DFT results

At the PBE level, monoclinic CdMgZnO3 (space group Cm, No. 8) (remark: doubtful) shows a hole mass (harmonic mean over directions) of 0.660 m_e. According to PET-MAD-S 1.6 (machine-learned potential), the tetragonal ordered Sc0.5In0.5N (110) surface (space group P4/mmm, No. 123) (4.5 Å thick) has a surface energy of 1.09 J/m2.